Calculations on Hf(OiPr)4 adsorbed on α-cristobalite SiO2(101) with 4.9 single silanols per nm² (intact molecule, surface coverage 0.61 nm^-2) with HSE06-D3//r2SCAN+rVV10 (remark: the same calculation in r2SCAN+rVV10 missed its lab check; counts from the monomer, though the vapour can be largely dimers; at best metastable, as a reacted form is lower in r2SCAN+rVV10) yield an E_ads (negative for stable adsorption) of -1.65 eV. With RPBE-D3//r2SCAN+rVV10, we obtain for Si(100)-(2×1) with one Cl on each dimer atom and adsorbed PH3 (intact molecule, surface coverage 0.85 nm^-2) (remark: not checked against measurements) an E_ads (negative for stable adsorption) of -0.14 eV.